Formula & Symmetry & Functional & Copper 3d occupation number per atom & Occupied Cu 3d band center relative to the valence band maximum [eV] & Tantalum 5d occupation number per atom & Niobium 4d occupation number per atom & Sulfur 3p occupation number per atom & Occupied S 3p band center relative to the valence band maximum [eV] \\
\hline
tetragonal ordered Cu$_3$Ta$_{0.6}$Nb$_{0.4}$S$_4$ & P$\bar{4}$2m, No. 111 & r2SCAN meta-GGA & 9.7 & -2.08 & 4.0 & 4.2 & 4.6 & -3.54 \\